Computed values

1. Ga₂O₃ (Pbcn), +1% equibiaxial strain in (010): hybrid DFT (HSE06) (remark: without LO-TO splitting) top zone-centre optical mode 723 cm⁻¹; vs lab value: unstrained Ga2O3 (β, C2/m): highest zone-centre phonon 763 cm⁻¹ (298 K, Ag(10), highest Raman-active mode)
2. ordered K₀.₅Na₀.₅SbO₂ (C2): MACE-MPA-0 (machine-learned potential) modulus of rigidity (Hill average) 9.10 GPa, Young's modulus (Voigt–Reuss–Hill average) 23.18 GPa, highest Gamma-point phonon wavenumber of the calculated cell 578.4 cm⁻¹, Poisson's ratio (Hill) 0.274, longitudinal wave velocity of the polycrystalline aggregate 2.692 km/s, v_t (polycrystal) 1.503 km/s